Simulation summary

tungsten impurity at the (11$\bar{2}$3)[1$\bar{1}$00] symmetric tilt boundary in hexagonal close-packed ruthenium, Ru-site substitution, d = 0.6 Å from the GB plane, GB area per solute 0.83 nm² / r²SCAN (remark: this method missed its lab check) / solute binding energy relative to a substitutional site in bulk Ru, negative if bound: -0.24 eV